Compound & Symmetry & System & measured & Functional & Remark & Result \\
\hline
LaTlO2 & R-3m, #166 & - & - & DFT-r2SCAN & - & density ρ 8.08 g/cm^3; formation energy with respect to competing phases 112 meV/atom; cohesion energy 5.36 eV/atom \\
AlNi2Er & P63/mmc, #194 & - & - & DFT-r2SCAN & - & K0 102 GPa \\
AgCuMgSiTe4 & Pc & - & - & derived from a search for surface states (r2SCAN+rVV10) & - & surface-to-bulk band gap ratio (semilocal DFT) 94 % \\
V3Sr5O13 (10-10) surface & P-6, #174 & - & - & DFT-r2SCAN & - & specific surface energy 0.73 J/m^2 \\
BeBCN3 & C2221 & (310) surface & - & DFT-r2SCAN & - & ionization energy 6.36 eV \\
Si39BC39As & P1, #1 & - & - & DD-r2SCANH with spin-orbit coupling & - & theoretical band gap 3.17 eV \\
IrNd2La & Pnma, #62 & - & - & DFT-r2SCAN & 4f moments left out & maximum local moment m_max 0.05 μ_B; saturation magnetization 0.05 T; absolute DOS spin polarization at EF 9 % \\
AlOsFeNb & F-43m, #216 & - & - & r2SCANh & - & magnetic moment per atom 0.00 μ_B/atom \\
Mo6BiY11Ba18O54 & P-1, #2 & - & - & DFT-HSE06 & - & theoretical band gap 0.98 eV \\
bismuth diselenide (BiSe2) & C2/m, #12 & non-spin-polarized & - & rev-vdW-DF2 & - & heat of formation -0.20 eV/atom \\
SnPbCa2Si2O10 & P21, #4 & - & - & DFT-r2SCAN & - & volume 13.4 Å^3/atom \\
InTh2Sb & R-3m, #166 & - & - & r2SCAN+rVV10 & - & density ρ 8.98 g/cm^3; cohesion energy 5.16 eV/atom; D(EF) 0.319 per eV per atom \\
Cs5Ge3 (0 1 0) surface & P1, #1 & - & - & DFT-r2SCAN & - & specific surface energy 0.09 J/m^2 \\
hafnium(IV) sulfide (HfS2) & P-3m1, #164 & - & - & DFT-r2SCAN & - & volume 23.6 Å^3/atom \\
In8Bi & I4/mmm & (411) surface & - & r2SCAN+rVV10 & perhaps lowered by a distortion & specific surface energy 0.47 J/m^2 \\
Zn2Rh2NiFe & P-3m1, #164 & - & - & DFT-r2SCAN & - & heat of formation -0.34 eV/atom \\
ScGeCl & P4/nmm, #129 & - & - & r2SCAN+rVV10 & - & volume 18.6 Å^3/atom \\
Be4TeSe3 & P3m1, #156 & - & - & HSE06 with spin-orbit coupling & - & theoretical band gap 2.03 eV \\
HgBa2Te2 & P4/nmm, #129 & - & - & r2SCAN+rVV10 & - & heat of formation -1.62 eV/atom \\
Mo8Sc3N16 (10-13) surface & P63/mmc, #194 & - & - & DFT-r2SCAN & - & specific surface energy 2.28 J/m^2 \\
MoTa6PdLa8O32 (0 1 1) surface & P1, #1 & - & - & DFT-r2SCAN & may be polar & specific surface energy 1.19 J/m^2 \\
alpha-quartz germanium(IV) oxide & - & - & band gap 6.6 eV (hexagonal, quartz type) & DFT-HSE06 & - & theoretical direct band gap 5.53 eV \\
TiBaLi2Se4 & I-42m, #121 & - & - & derived from HSE06, and from the study of doping limits (r2SCAN+rVV10, against HSE06's band edges) & - & energy difference between the n-type and p-type doping limits 1.41 eV \\
GeSi11C12 & P3m1, #156 & - & - & HSE06+D3 & - & volume 10.2 Å^3/atom \\